Simulation summary

At the r²SCAN+D3(BJ) level, an I substitutional on Te (site 1 of 3) in HfTe3 (P2_1/m, monoclinic) (1/24 substitution) shows a substitution energy E_sub of -0.30 eV.